Calculations on one Cl2 molecule in compacted amorphous SiO₂ (most stable site in a single supercell, center 2.18 Å from the nearest unperturbed host atom, shortest guest–host distance d(Cl–O) = 2.44 Å, static) with r2SCAN+rVV10 (remark: the glass is a bond-switching model; for the intact gas, which may also react with the glass) yield a total Bader charge of the molecule of -0.04 e, a molecular bond length of 1.964 Å, a greatest distance moved by any atom of the glass of 0.47 Å and a distortion energy of the glass matrix of 0.54 eV.